First-principles data

Task: estimate the r2SCAN+rVV10 result for bromine in Cmce, #64.
Answer: formation energy 0.00 eV/atom